First-principles data

When N incorporated on the O sublattice in m-hafnium dioxide (on the 4e site with 3 Hf + 1 O neighbours at a mean 2.19 Å) is calculated with DFT-HSE06, the distance from the N atom to its nearest neighbour, O (charge +2) is 1.39 Å, the displacement of the N atom from the lattice site (charge +2) is 0.66 Å, the distance from the N atom to its nearest neighbour, O (charge +1) is 1.50 Å, the displacement of the N atom from the lattice site (charge +1) is 0.55 Å, the distance from the N atom to its nearest neighbour, Hf (charge 0) is 2.11 Å and the displacement of the N atom from the lattice site (charge 0) is 0.04 Å. When interstitial N in α-quartz silicon dioxide is calculated with DFT-r2SCAN, the distance from the N atom to its nearest neighbour, O (charge +3) is 1.12 Å, the distance from the N atom to its nearest neighbour, O (charge +2) is 1.15 Å, the distance from the N atom to its nearest neighbour, O (charge +1) is 1.22 Å, the distance from the N atom to its nearest neighbour, O (charge 0) is 1.31 Å, the distance from the N atom to its nearest neighbour, O (charge -1) is 1.44 Å and the distance from the N atom to its nearest neighbour, Si (charge -3) is 1.67 Å.